* hexagonal Cu2Au3Zn3 (P-62m, No. 189): DFT-r2SCAN number of electrons in occupied 3d states per Cu atom 9.8, DOS-weighted average of E − E_F over occupied Cu 3d states -2.87 eV, number of electrons in occupied 5d states per Au atom 9.8, DOS-weighted average of E − E_F over occupied Au 5d states -5.17 eV, number of electrons in occupied 3d states per Zn atom 10, DOS-weighted average of E − E_F over occupied Zn 3d states -7.72 eV
* cubic LaYCuZn (F-43m, No. 216): DFT-r2SCAN La–Cu nearest-neighbor distance 3.13 angstrom, La–Zn nearest-neighbor distance 3.13 angstrom, Y–Cu nearest-neighbor distance 3.13 angstrom
* trigonal TiVAt6 (P-31m, No. 162): r²SCAN+rVV10 formation energy -0.60 eV per atom
* triclinic C30H28Cl2N4O2Pt (P-1, No. 2): r²SCAN+SOC energy separation of the spin-split valence bands 0.00 meV, coefficient α of the SOC-induced valence-band spin splitting 0.00 eV Å, conduction band spin-splitting energy 0.00 meV, spin-splitting coefficient α for conduction electrons 0.00 eV Å
* triclinic Tl2URu3O12 (P1, No. 1): DFT-r2SCAN orbital-resolved DOS at E_F for Tl 6s (eV⁻¹ per Tl atom) 0.042, orbital-resolved DOS at E_F for Tl 6p (eV⁻¹ per Tl atom) 0.035, orbital-resolved DOS at E_F for U 6d (eV⁻¹ per U atom) 0.018, orbital-resolved DOS at E_F for U 5f (eV⁻¹ per U atom) 0.075, orbital-resolved DOS at E_F for Ru 4d (eV⁻¹ per Ru atom) 0.41, orbital-resolved DOS at E_F for O 2p (eV⁻¹ per O atom) 0.11
* CuAu4 (C2/m): DFT-r2SCAN abs. cross section per particle volume (small sphere in water, 400–700 nm) 31 μm²/μm³, abs. cross section per particle volume (small sphere in water, 700–1350 nm) 1.2 μm²/μm³
* orthorhombic Au(O2)F (C2221, No. 20): r²SCAN+rVV10 computed bandgap energy 1.01 eV
* tetragonal Sr8BiSb5 (I-4, No. 82): r²SCAN+rVV10 Sr–Sb nearest-neighbor distance 3.32 angstrom, Sr–Bi nearest-neighbor distance 3.38 angstrom
* tetragonal NaRh2GeAs (I4mm, No. 107): DFT-r2SCAN average interband ε₂ between 800 and 2500 nm 19
* orthorhombic CsAgNpSe3 (Cmcm, No. 63): DFT-HSE06 computed minimum direct energy gap 1.72 eV
* cubic TiPtAuAl (F-43m, No. 216): DFT-r2SCAN absorptive part of the interband relative permittivity at 0.5 eV 31, absorptive part of the interband relative permittivity at 0.75 eV 46, absorptive part of the interband relative permittivity at 1 eV 39, absorptive part of the interband relative permittivity at 1.25 eV 20, absorptive part of the interband relative permittivity at 1.5 eV 17, absorptive part of the interband relative permittivity at 2 eV 12
* orthorhombic CaAlF5 (Immm, No. 71): DFT-r2SCAN hole eff. mass (a direction) 3.7 mₑ, effective hole mass along the crystallographic c axis 16 mₑ, m*_h,b 39 mₑ